DFT results

compound & system & theory & remark & mean reaction energy (from zero up to this coverage) [eV] \\
\hline
Mo(100) surface carrying 1.3 adsorbed sulfur atoms per nm², with no termination before adsorption & reaction S(g) → S(surface), 0.79 nm² cell & RPBE//r2SCAN+rVV10 & r2SCAN+rVV10 missed its lab check; a rebuilt layer, which a real surface needn't reach; r2SCAN+rVV10's magnetism here may be an artefact & -6.01 \\
originally bare (0001) face of alpha-Al2O3 with 0.7 oxygen atoms removed per square nanometer and 2 Cl put in place of each & reaction O(surface) + Cl2(g) → 2 Cl(surface) + 1/2 O2(g), 1.37 nm² cell & RPBE//r2SCAN+rVV10 & not checked against measurements & -1.45 \\